First-principles data

Mg2Cd2S3Se (Pmm2) by DFT-PBEsol => theoretical minimum vertical band gap 1.794 eV